Computed values

| formula | space group | theory | theoretical onset above band gap [eV] | onset of direct absorption at 10 per μm [eV] | direct absorption at 589 nm [per μm] | efficiency of an ideal solar cell 0.5 μm thick by direct absorption [%] |
|---|---|---|---|---|---|---|
| Nb3BrCl7 | Cm | r2SCAN+rVV10 shifted to the HSE06 gap | 0.29 | 1.38 | 5.0 | 21.3 |